DFT results

Q: What does transition-state theory on optB88-vdW//r2SCAN+rVV10 give for the reaction CoCp(CO)2 → Co(C5H5)(CO)* + CO* (CoCp(CO)2 = dicarbonyl(cyclopentadienyl)cobalt) at a full inhibitor layer of aniline (bound by aniline → C6H6N* + ½ H2; 5.4 per nm²), less one molecule per cell, on clean (111) surface of copper (1.48 nm² supercell, gas pressure 10 Pa) (remark: not checked against measurements; from a constrained structure, not a true saddle; the top may be a constrained point on the way into the layer; with estimated vibrations)?
A: The log k (base 10, k in s⁻¹) for the surface reaction from the adsorbed state at 250 °C is -13.2.

Task: estimate the transition-state theory on rev-vdW-DF2//r2SCAN+rVV10 result for the reaction HfCp(NMe2)3 → C11H22HfN3* + H* (by C-H scission; HfCp(NMe2)3 = (cyclopentadienyl)tris(dimethylamido)hafnium) at a full inhibitor layer of 1-octanethiol (bound by OctSH → C8H17S* + ½ H2; 6.1 per nm²) on clean (110) surface of tungsten (1.48 nm² supercell, gas pressure 10 Pa) (remark: not checked against measurements; from a constrained structure, not a true saddle; the inhibitors move aside, over an unknown barrier; with estimated vibrations).
Answer: log k (base 10, k in s⁻¹) for the surface reaction from the adsorbed state at 250 °C -125.2

Q: What does transition-state theory on r2SCAN+rVV10 give for the reaction [C4H9S]* + HfCpCl3 → Cl* + [C4H9S]Hf(C5H5)Cl2 (HfCpCl3 = trichloro(cyclopentadienyl)hafnium) at a full inhibitor layer of butanethiol (bound by BuSH → C4H9S* + ½ H2; 5.7 per nm²), less one molecule per cell, on clean (0001) surface of ruthenium (1.57 nm² supercell, gas pressure 10 Pa) (remark: not checked against measurements; from a constrained structure, not a true saddle; with estimated vibrations)?
A: The log k (base 10, k in s⁻¹) for the surface reaction from the adsorbed state at 250 °C is -2.5.

Q: What does transition-state theory on ωB97M-V//r2SCAN+rVV10 give for the reaction Hf(NMe2)4 → HfC8H24N4(H)* (in which the surface's O-H bond parts, with what it took from the surface in brackets; Hf(NMe2)4 = tetrakis(dimethylamido)hafnium) at a full inhibitor layer of 1-octanethiol (bound by OctSH + OH* → C8H17S* + H2O; 4.2 per nm²) on a-HfO2 with a surface OH coverage of 6.7 per nm² (1.19 nm² supercell, gas pressure 10 Pa) (remark: not checked against measurements; from a constrained structure, not a true saddle; one patch of a glass that a learned potential made; with estimated vibrations)?
A: The log k (base 10, k in s⁻¹) for the surface reaction from the adsorbed state at 250 °C is -24.6.

Task: estimate the transition-state theory on rev-vdW-DF2//r2SCAN+rVV10 result for the reaction O-H* + HfCl4 → O-HfCl3* + HCl at a full inhibitor layer of ethanol (bound by EtOH + OH* → C2H5O* + H2O; 3.4 per nm²) on a-MoO3 with 4.1 OH/nm² (Mo native oxide model) (1.46 nm² supercell, gas pressure 10 Pa) (remark: not checked against measurements; from a constrained structure, not a true saddle; one patch of a glass that a learned potential made; with estimated vibrations).
Answer: log k (base 10, k in s⁻¹) for the surface reaction from the adsorbed state at 250 °C 3.7

Q: What does transition-state theory on HSE06-D3(BJ)//r2SCAN+rVV10 give for the reaction O-[C10H23Si]* + MoO2Cl2 → O-MoOCl2(O[C10H23Si])* at a full inhibitor layer of (dimethylamino)dimethyl(octyl)silane (bound by SiMe2(nOct)(NMe2) + H* → SiC10H23* + C2H7N; 2.8 per nm²), less one molecule per cell, on a-SiO2 with a surface OH coverage of 4.1 per nm² (1.45 nm² supercell, gas pressure 10 Pa) (remark: not checked against measurements; one patch of a glass that a learned potential made; the reference layer relaxed to a lower form; the slab has a lower form; with estimated vibrations)?
A: The log k (base 10, k in s⁻¹) for the surface reaction from the adsorbed state at 400 °C is -1.4.

Task: estimate the transition-state theory on optB88-vdW//r2SCAN+rVV10 result for the reaction Ru(cymene)(chd) → Ru(cymene)* + chd* (Ru(cymene)(chd) = (1,3-cyclohexadiene)(p-cymene)ruthenium) at a full inhibitor layer of acetylacetone (enol) (bound by Hacac → C5H7O2* + ½ H2; 3.4 per nm²) on bare TiN(100) (1.78 nm² cell, gas at 10 Pa) (remark: not checked against measurements; a surface atom is drawn up, over an unknown barrier; from a constrained structure, not a true saddle; its electronic state is in doubt; with estimated vibrations).
Answer: log k (base 10, k in s⁻¹) for the surface reaction from the adsorbed state at 250 °C -54.1

Task: estimate the transition-state theory on rev-vdW-DF2//r2SCAN+rVV10 result for the reaction [C8H18O3P]* + Mo(CO)6 → [C8H18O3P]Mo(CO)5* + CO at a full inhibitor layer of octylphosphonic acid (bound by OctPO3H2 → PC8H18O3* + ½ H2; 5.9 per nm²), less one molecule per cell, on clean (110) surface of molybdenum (1.54 nm² supercell, gas pressure 10 Pa) (remark: not checked against measurements; from a constrained structure, not a true saddle; the reference layer relaxed to a lower form; with estimated vibrations).
Answer: log k (base 10, k in s⁻¹) for the surface reaction from the adsorbed state at 250 °C -49.2